First-principles data

At the PBEsol level, Pt2Ga3 in P-3m1 shows a density of states within about 0.2 eV of the Fermi energy of 0.230 states/eV per atom.
At the r2SCAN level, the (110) surface of L10 NiPt in P4/mmm (9.5 Å film) shows a density of states within about 0.2 eV of the Fermi energy of 1.063 states/eV per atom, a DOS spin polarization near EF of -64.80 % and a highest spin moment of any atom of 0.985 μ_B.
According to PBEsol, the (11-20) surface plane of NbTaCN in R3m, No. 160 (4.7 Å thick film) has a density of states within about 0.2 eV of the Fermi energy of 0.610 states/eV per atom.
At the LDA level, the (010) surface of WMo in Cmmm (6.7 Å film) shows a density of states within about 0.2 eV of the Fermi energy of 0.911 states/eV per atom.
At the MS2 level, the (10-10) surface plane of HfN in P6_3/mmc, No. 194 (5.5 Å thick film) (remark: doubtful) shows a density of states within about 0.2 eV of the Fermi energy of 0.297 states/eV per atom.
At the PBE level, the (111) surface plane of Fe in Fm-3m, No. 225 (3.9 Å thick film) (remark: doubtful) shows a density of states within about 0.2 eV of the Fermi energy of 2.090 states/eV per atom.
At the PBEsol level, AlCu2Ag2 in I4mm, No. 107 shows a density of states within about 0.2 eV of the Fermi energy of 0.260 states/eV per atom, a GH of 38.15 GPa, an E_VRH of 104.2 GPa, a C11 of 154.5 GPa, a C12 of 111.1 GPa and a C13 of 123.4 GPa.
At the r2SCAN level, the (10-10) surface of hexagonal NiSe in P63/mmc (12.6 Å film) shows a density of states within about 0.2 eV of the Fermi energy of 0.626 states/eV per atom.
At the revPBE level, the (110) surface plane of B2 AlNi in Pm-3m, No. 221 (16.4 Å thick film) shows a density of states within about 0.2 eV of the Fermi energy of 0.509 states/eV per atom.
At the PBE level, the (001) surface plane of MnP-type MoAs in Pnma, No. 62 (6.4 Å thick film) shows a density of states within about 0.2 eV of the Fermi energy of 0.980 states/eV per atom.
At the LDA level, the (10-10) surface plane of Cu2AgNi in P-3m1, No. 164 (9.2 Å thick film) shows a density of states within about 0.2 eV of the Fermi energy of 0.646 states/eV per atom.
At the r2SCAN level, a 2D sheet of GaNiS2Br2 in Pmm2, No. 25 (1 monolayer) (remark: doubtful) shows a density of states within about 0.2 eV of the Fermi energy of 0.342 states/eV per atom and a highest spin moment of any atom of 0.166 μ_B.
According to PBE, the (11-20) surface plane of WC-type MoP (6.4 Å thick film) has a density of states within about 0.2 eV of the Fermi energy of 0.751 states/eV per atom.
At the SCC-DFTB (tight binding) level, the (0001) surface plane of Ag in R-3m, No. 166 (14.2 Å thick film) shows a density of states within about 0.2 eV of the Fermi energy of 0.354 states/eV per atom.
According to LDA, TaAsBr in R3m, No. 160 has a density of states within about 0.2 eV of the Fermi energy of 0.972 states/eV per atom and a mean Fermi velocity ⟨vF⟩ of 2.077 10⁵ m/s.
According to PBE, L12 PtFe3 has a density of states within about 0.2 eV of the Fermi energy of 1.145 states/eV per atom, a mean Fermi velocity ⟨vF⟩ of 3.175 10⁵ m/s, a DOS spin polarization near EF of -37.02 % and a highest spin moment of any atom of 2.582 μ_B. Experiment gives it an ordered moment of 2.7 μB (ordered fcc, for Fe).
According to PBEsol, the (001) surface plane of Ag2Au3 in Immm, No. 71 (14.3 Å thick film) has a density of states within about 0.2 eV of the Fermi energy of 0.269 states/eV per atom.
At the LDA level, trigonal BaSi2 in P-3m1, No. 164 shows a density of states within about 0.2 eV of the Fermi energy of 0.350 states/eV per atom and a mean Fermi velocity ⟨vF⟩ of 5.637 10⁵ m/s.
According to LDA, the (001) surface of C54 TiSi2 in Fddd (10.6 Å film) has a density of states within about 0.2 eV of the Fermi energy of 0.566 states/eV per atom.
At the optB88-vdW level, the (010) surface plane of CuIrGe2 in Pnnm, No. 58 (13.1 Å thick film) shows a density of states within about 0.2 eV of the Fermi energy of 0.492 states/eV per atom.
According to PBEsol, the (11-20) surface of Bi2TeSe in R-3m (7.0 Å film) has a density of states within about 0.2 eV of the Fermi energy of 0.608 states/eV per atom.
According to PBEsol, the (10-10) surface plane of ZrN in P6_3/mmc, No. 194 (11.0 Å thick film) has a density of states within about 0.2 eV of the Fermi energy of 0.372 states/eV per atom.
At the LDA level, NbSi2C3 in P3m1, No. 156 shows a density of states within about 0.2 eV of the Fermi energy of 0.501 states/eV per atom.
At the LDA level, Sn2PdAu in P-3m1, No. 164 shows a density of states within about 0.2 eV of the Fermi energy of 0.381 states/eV per atom and a mean Fermi velocity ⟨vF⟩ of 8.938 10⁵ m/s.